DFT results

B3AlNAs2P [Amm2]
functional: vdW-DF3-opt2
remark: doubtful: it includes the strain energy of another functional's geometry
energy of mixing from B3AlNP3 and B3AlNAs3 in the Amm2 structure: 34.94 meV/atom